Simulation summary

SiC (wurtzite, doping 1E+16 cm⁻³, layer thickness 6 µm) by GGA-PBEsol -> formation energy relative to the binaries 0.6 meV atom⁻¹
trigonal Ga2InNi2 [#164], (0001) surface, no spin by r²SCAN -> surface formation energy 1.1 J/m^2
1.42-micron-thick AlGaAsP with 1E15/cm³ doping by VASP (mBJ) (remark: an upper limit) -> log10 of the tunneling current density at breakdown -20 A/cm²
tetragonal HgMgGeS4 [#82] by HSE -> theoretical bandgap energy 2.7 eV
GaP with 4×10¹³ cm⁻³ C at +0.5% strain by VASP (PBEsol) (remark: the next with an even envelope) -> energy separation to the next level 26.2 meV
Hf3N4 [C2/m] by Slack's formula on r2SCAN's elastic constants -> phonon thermal conductivity at T = 300 K (Slack model) 31.5 W/(m K)
Si(111) surface with 2/3 ML of I and 1/3 ML of F at a strain of −3% by our DFT code (LDA) (remark: counted from the hydrogen-terminated face) -> surface stress change -0.936 N/m
geikielite (magnesium titanium trioxide) [#148] by r²SCAN -> net magnetic moment μ 0.0 Bohr magnetons per atom
Pb2OS [C2/c] by r2SCAN+rVV10 -> enthalpy of formation -0.9 eV atom⁻¹
Mn5Si3-type pentaniobium trisilicide by r²SCAN -> D_calc 7.02 g cm⁻³, decomposition energy (negative if stable) 107 meV atom⁻¹, cohesive energy Ec 6.40 eV atom⁻¹, N(EF) 0.51 per eV per atom [experiment: density 7.05 g/cm³ (hexagonal, stabilized by carbon, nitrogen and boron)]
monoclinic Be4P6N12S [#8] by r²SCAN -> theoretical bandgap energy 3.9 eV
Nd6Cu16Al7 [Fm-3m] by r²SCAN -> D_calc 7.05 g cm⁻³, decomposition energy (negative if stable) 38 meV atom⁻¹, N(EF) 0.56 per eV per atom
rhombohedral PtLu3TeI2 [#160] by optB86b-vdW -> enthalpy of formation -1.2 eV atom⁻¹
P-doped MoS2 (10^18 cm⁻³) grown at 635 °C with an anion share of 0.65 by HSE06 defect energies in mass action (remark: an upper limit) -> log10 of the compensating charge density in cm⁻³ 12
rhombohedral trithorium tetranitride [#166] by r2SCAN+rVV10 -> D_calc 10.60 g cm⁻³, decomposition energy (negative if stable) -226 meV atom⁻¹, cohesive energy Ec 7.40 eV atom⁻¹ [experiment: density 10.5 g/cm³ (α)]
monoclinic Hf4Ca5Sr3O16 [#5], gap: G0W0, wavelength: 589, thickness: 500 by r2SCAN with independent particles and G0W0's gap, where absorption reaches 1 per μm (remark: 0.33 eV above the gap) -> photon energy at α = 1 × 10⁴ cm⁻¹ 6.50 eV